DFT results

r²SCAN run on CsRbAlF6 [P3m1] finished: μ_0M = 0.077 T, P(E_F) = -100 %
r²SCAN run on tetragonal HfZr6Al [P4/mmm] finished: g(E_F) = 1.18 per eV per atom
r²SCAN run on hexagonal LaTiGe3 [P63/mmc] finished: Re ε_r at 633 nm wavelength = 12, Im(ε) at 633 nm = 21
r²SCAN run on monoclinic ordered Ba0.25Sr0.25Ca0.5 [Cm] finished: mean atoms-in-molecules (AIM) basin volume for Ba = 47.2 Å³, mean atoms-in-molecules (AIM) basin volume for Sr = 40.2 Å³, mean atoms-in-molecules (AIM) basin volume for Ca = 59.5 Å³